{"compound": "InGa2AlSb3As", "space_group": "P1", "method": "DFT-PBEsol", "shear modulus (Hill average) [GPa]": 29.39, "Young's modulus (Hill average) [GPa]": 74.48, "highest zone-centre vibration of the computed cell [cm⁻¹]": 318.9, "energy of mixing from In3AlSb3As and Ga3AlSb3As in the Cm structure [meV/atom]": 4.675, "Poisson's ratio (Hill average)": 0.267, "Vickers hardness (empirical estimate) [GPa]": 4.438}
{"compound": "wurtzite-stannite Cu2CdSiSe4", "system": "+3% uniaxial strain along [010]", "method": "hybrid DFT (HSE06)", "volume [Å³ per atom]": 23.0}
{"compound": "SrMgPd2Zn2", "space_group": "P-3m1", "method": "DFT (LDA)", "remark": "doubtful: it includes the strain energy of another functional's geometry", "energy of formation [eV per atom]": -0.51}
{"compound": "RbYIn2F6", "space_group": "R3", "system": "at 6 GPa", "method": "DFT (LDA)", "volume [Å³ per atom]": 15.7}